Calculated properties

compound & case & functional & remark & result \\
\hline
hydroxylated anatase TiO2(001) with 4.7 terminal OH/nm² & reaction OH* + MeOH → OMe* + H2O (surface group's replacement), cell cross-section 1.28 nm² parallel to the surface & HSE06-D3(BJ)//r²SCAN+rVV10 & not checked against measurements & activation barrier relative to the adsorbed state 0.63 eV; E_TS − E(separated reactants) -0.19 eV; backward barrier from the adsorbed products 0.24 eV; overall kinetic barrier for reaction and desorption (largest cumulative climb between any state and a later one) 0.63 eV \\
Si0.5Ge0.5(100), with OH on each dimer's Si and H on its Ge, on alternate sides of the row & etch step (*Ge)2(*GeH)Si(OH) + HF(g) + HF(g) → (*Ge)(*GeH)SiF(OH) + *GeH + HF(g) (HF breaking the Si-Ge back bond, with a second HF as the proton's relay), at the Si that starts bonded to O at 1.66, Ge at 2.39, Ge at 2.39 and Ge at 2.46 Å, whose 2.39 Å bond breaks, 1.22 nm² cell & HSE06-D3(BJ)//r²SCAN+rVV10 & r2SCAN+rVV10 missed its lab check on barriers; one random arrangement of the alloy & activation barrier relative to the adsorbed reactants 1.67 eV; energy of the transition state with respect to the infinitely separated reactants 0.37 eV; backward barrier from the surface-bound products 1.19 eV \\
(101)-oriented alpha-cristobalite SiO2 with a silanol number of 4.9 OH/nm2 (all single silanols) & reaction O-SiMe2Cl* + NH3 → O-SiMe2(NH2)* + HCl (co-reactant's ligand exchange; following O-H* + SiMe2Cl2 → O-SiMe2Cl* + HCl; the grafted Si is bonded to one O of the surface), calculated in a cell of 1.63 square nanometers & r²SCAN+rVV10 & this method missed its lab check on barriers; a higher saddle may lie on the way & energy barrier relative to the adsorbed reactants 0.78 eV; barrier height measured from the separated reactants 0.09 eV; activation energy of the back reaction from an intermediate 0.68 eV; overall kinetic barrier (largest E_later − E_earlier over all pairs of states, counting desorption) 1.03 eV \\
otherwise adsorbate-free Ge(001)-(2×1) & reaction NH2* → NH* + H* (decomposition of an adsorbed fragment; the group's H moves to a surface Ge atom that is two bonds from its site, and its N atom bonds to a surface Ge atom that is bonded to its site) at neighbouring atoms of two dimers in one row (Ge-NH2 and Ge-H), cell cross-section 2.56 nm² parallel to the surface & HSE06-D3(BJ)//r²SCAN+rVV10 & r2SCAN+rVV10 missed its lab check on barriers; a spin crossing wasn't calculated; a state with two lone dangling bonds may have a lower, spin-polarized form; may be too high, as neighbouring dimers tilt alike at a saddle & activation energy E_a 2.11 eV \\
unpassivated a-HfO2 surface & reaction HfCl4 → HfCl3* + Cl* (dissociative adsorption), calculated in a cell of 1.19 square nanometers & RPBE//r²SCAN+rVV10 & r2SCAN+rVV10 missed its lab check on barriers; a higher saddle may lie on the way; a lower path may exist; one patch of a glass that a learned potential made & energy barrier relative to the adsorbed reactants 1.35 eV \\
bare Pd(111) & reaction TiCl4 → TiCl3* + Cl* (dissociative adsorption), 1.05 nm² cell & r²SCAN+rVV10 & this method missed its lab check on barriers; r2SCAN+rVV10's magnetism here may be an artefact & activation barrier relative to the adsorbed state 0.13 eV; E_TS − E(separated reactants) -2.05 eV; reverse activation energy 0.20 eV; E_a,overall (largest energy increase from any state to a later one) 0.13 eV \\
clean (0001) face of AlN in the (2×2) aluminum-adatom phase & reaction Si2H6(g) → SiH3* + SiH3* (dissociative adsorption; SiH3 goes to the Al adatom and SiH3 to the Al rest atom) at an adatom and the nearest rest atom (bare Al and bare Al), calculated in a cell of 1.00 square nanometers & rev-vdW-DF2//r²SCAN+rVV10 & r2SCAN+rVV10 missed its lab check on barriers; one fragment hasn't reached its own site; the saddle may be that of another motion & energy barrier relative to the adsorbed reactants 0.14 eV; barrier height measured from the separated reactants -0.70 eV \\
hydroxylated (0001) surface of hexagonal La2O3 with 10.0 OH groups per nm² & reaction O-H* + TiCl4 → O-TiCl3* + HCl (first ligand exchange), cell cross-section 1.20 nm² parallel to the surface & rev-vdW-DF2//r²SCAN+rVV10 & r2SCAN+rVV10 missed its lab check on barriers; other bonds change too; the products lie above the transition state; the saddle covers only part of the step & activation barrier relative to the adsorbed state 0.66 eV \\
ScF3(100), fivefold site & ligand transfer F* + BBr3 → Br* + BFBr2, which hands Br to a top Sc atom (originally bonded to 5 F), simulation cell with a 1.62 nm² cross-section parallel to the surface & HSE06-D3(BJ)//r²SCAN+rVV10 & r2SCAN+rVV10 missed its lab check on barriers; a higher saddle may lie on the way; a lower path may exist; the saddle covers only a later part of the step & activation barrier relative to the adsorbed state 0.33 eV; E_TS − E_separated reactants -1.14 eV \\
otherwise uncovered (110) surface of GaAs & reaction AsH2C(CH3)3(g) + Cl* → AsHC(CH3)3* + HCl(g) (exchange with a surface group; the molecule's H atom bonds to the surface group's Cl atom, and the rest of the molecule stays on the surface) at a surface Ga atom, neighbouring As atom carrying H, lateral cell area 1.35 nm² & HSE06-D3(BJ)//r²SCAN+rVV10 & not checked against measurements; no saddle was found & activation barrier relative to the adsorbed state 1.91 eV \\
Si(100)-(2×1), with one H on each dimer atom & etch step F2(g) → F (on the site's neighbour Si) + F (on the site's neighbour Si), with the surface's Si-Si and As-Si parted (the first reaction of F2 near the Si-Si back bond of (*Si)2(*SiH)SiH; doped with As; As in place of a subsurface Si, two bonds from the site), 1.18 nm² cell & r²SCAN+rVV10 & this method missed its lab check on barriers; another bond may react more easily; for very heavy doping, and the dopant's effect is uncertain by about 0.1 eV; no saddle was found & activation energy E_a referenced to the path's starting point 0.00 eV \\
β-ZrF4(100) + 1 ZrF4 unit & ligand transfer F* + AlCl3 → Cl* + AlFCl2, which hands Cl to the added Zr atom (originally bonded to 6 F), simulation cell with a 1.54 nm² cross-section parallel to the surface & ωB97M-V//r²SCAN+rVV10 & r2SCAN+rVV10 missed its lab check on barriers; a lower path may exist & activation barrier relative to the adsorbed state 0.85 eV; E_TS − E_separated reactants -1.12 eV; backward barrier from the adsorbed product state 0.12 eV; overall barrier height with desorption, max(E_j − E_i) for state j after state i 2.06 eV \\